r2SCAN run on trigonal Co2La9Sn3 in P-3m1 finished: rigidity modulus = 23 GPa, Young's modulus = 59 GPa
r2SCAN run on monoclinic C2N3Ti8 in C2/m finished: rigidity modulus = 111 GPa, Young's modulus = 279 GPa
r2SCAN run on BaSi2O5 in C2/c finished: rigidity modulus = 35 GPa, Young's modulus = 86 GPa
r2SCAN run on monoclinic CaClMnO2 in C2/m finished: rigidity modulus = 29 GPa, Young's modulus = 77 GPa
r2SCAN run on rhombohedral In3O6Pb in R-3 finished: rigidity modulus = 51 GPa, Young's modulus = 136 GPa
r2SCAN run on orthorhombic B7ReSc3 in Cmcm finished: rigidity modulus = 188 GPa, Young's modulus = 432 GPa
r2SCAN+U run on spinel cadmium iron oxide finished: rigidity modulus = 51 GPa, Young's modulus = 139 GPa
r2SCAN+rVV10 run on tetragonal ordered Hg0.5Zn0.5SnAs2 in I-4 finished: rigidity modulus = 30 GPa, Young's modulus = 77 GPa
r2SCAN run on BaNiN in Pnma finished: rigidity modulus = 27 GPa, Young's modulus = 70 GPa
r2SCAN run on trigonal O6SrTeTi in P312 finished: rigidity modulus = 47 GPa, Young's modulus = 123 GPa
r2SCAN run on rhombohedral BaTiO3 in R3m finished: rigidity modulus = 52 GPa, Young's modulus = 137 GPa [experimental value: BaTiO3 (P4mm): Young's modulus = 118 GPa (ceramic); BaTiO3 (tetragonal, P4mm): shear modulus = 67 GPa (293 K, polycrystal average from single-crystal data)]
r2SCAN+rVV10 run on HgBeTe2 in I-42d finished: rigidity modulus = 25 GPa, Young's modulus = 64 GPa
r2SCAN run on monoclinic ordered In0.25Al0.75N in Cm finished: rigidity modulus = 103 GPa, Young's modulus = 261 GPa
r2SCAN run on tetragonal ZrO2 (zirconium(IV) oxide) in P4_2/nmc finished: rigidity modulus = 71 GPa, Young's modulus = 188 GPa [experimental value: Young's modulus = 200 GPa (tetragonal, ceramic); ZrO2 (monoclinic, P21/c): shear modulus = 96.5 GPa]
r2SCAN+rVV10 run on orthorhombic BaKPSe4 in Pnma finished: rigidity modulus = 9 GPa, Young's modulus = 23 GPa
r2SCAN run on orthorhombic MoRh2 in Pnma finished: rigidity modulus = 143 GPa, Young's modulus = 368 GPa
r2SCAN run on kesterite BeCu2S4Sn finished: rigidity modulus = 38 GPa, Young's modulus = 98 GPa
r2SCAN+rVV10 run on tetragonal CuGaMg2Te4 in I-42m finished: rigidity modulus = 18 GPa, Young's modulus = 47 GPa
r2SCAN+rVV10 run on orthorhombic Ag2CaSe4Si in I222 finished: rigidity modulus = 12 GPa, Young's modulus = 34 GPa
r2SCAN run on orthorhombic Ba11C2N10 in Pnn2 finished: rigidity modulus = 11 GPa, Young's modulus = 29 GPa
r2SCAN run on tetragonal H5Mn8 in P-4m2 finished: rigidity modulus = 75 GPa, Young's modulus = 181 GPa
r2SCAN run on HfMoGe in Pnma finished: rigidity modulus = 101 GPa, Young's modulus = 258 GPa
r2SCAN+U run on tetragonal Ba2CuO7Si2 in P-42_1m finished: rigidity modulus = 43 GPa, Young's modulus = 113 GPa
r2SCAN+rVV10 run on orthorhombic Ca2SnO4 (dicalcium stannate) in Pbam finished: rigidity modulus = 73 GPa, Young's modulus = 185 GPa